Substitutional Bi on the Te site (site 1 of 2) in Mg3Se4Te2Zn3 [P3m1] (substituted fraction x = 1/6) was studied in r2SCAN (remark: doubtful: the moment doesn't fit the electron count, so bands are partly filled on this k-mesh), where its calculated widest gap near the Fermi level equals 0.651 eV and its calculated gap between filled and empty levels equals 0.000 eV.
Within MACE-MPA-0 (machine-learned potential), a neutral Ag-site vacancy (site 2 of 2) in Ag4Al3 [R3] (28-atom simulation cell, Ag-rich chemical potentials) is found to have a formation energy of 0.6 eV.
Substitutional As on the Sb site (next to 3 Ga and 1 In) in Ga3InPSb3 [P1] (substituted fraction x = 1/12) was studied in PBEsol, where its calculated gap between filled and empty levels equals 0.000 eV.
Substitutional Cl on the O site (4-fold site) in perovskite lanthanum titanium trioxide [Pnma] (substituted fraction x = 1/24) was studied in PBEsol, where its density of states within about 0.4 eV of the Fermi level equals 0.496 states/eV per atom.
The (110) surface of MgPt2Al [P4/mmm] (4.1 Å film) was studied in HSE12s+SOC, where its work function equals 4.4 eV.
Within HSE03, the (11-20) surface of ZrPdAg [P63/mmc] (9.4 Å film) is found to have a calculated band gap of 0.0 eV.
Ce4N2Se3 [C2/c] was studied in SevenNet-0 (machine-learned potential), where its formation energy equals -1.8 eV/atom.
Within r2SCAN, C5Ta3TiV [I4mm] is found to have a density of states within about 0.4 eV of the Fermi level of 0.382 states/eV per atom.
Within r2SCAN, W substituting for Y in YVO4 [C2/c] (1 in 4) is found to have a substitution energy of 7.6 eV.
Within PET-MAD-S 1.6 (machine-learned potential), substitutional Sb on the Ge site in C5Ge2Si7 [Imm2] (substituted fraction x = 1/4) is found to have a substitution energy of 1.4 eV.
As4GeSnZn2 [C2] was studied in PBEsol, where its lattice constant a equals 8.133 Å, its lattice constant b equals 11.45 Å, its lattice constant c equals 5.754 Å, its density equals 5.445 g/cm³, its mean distance to the nearest neighbour equals 2.462 Å and its mean distance from Sn to its 4 nearest neighbours equals 2.610 Å.
Substitutional Rb on the K site in potassium hexafluorobromate [R-3m] (substituted fraction x = 1/8) was studied in HSE06, where its calculated widest gap near the Fermi level equals 5.266 eV and its calculated gap between filled and empty levels equals 5.266 eV.